Calculated properties

## AgMg2InTe4 (I-42m, no. 121), gap: HSE06
r2SCAN with the gap of HSE06, with independent particles results
thickness for an optical density of 3 at 193 nm: 47 nm
film's refractive index n at 193 nm: 1.91
film's extinction coefficient k at 193 nm: 2.26

## Hf2AsTe2 (R-3m, no. 166), gap: HSE06
PBEsol, with independent particles results
thickness for an optical density of 3 at 193 nm: 49 nm
film's refractive index n at 193 nm: 1.73
film's extinction coefficient k at 193 nm: 2.20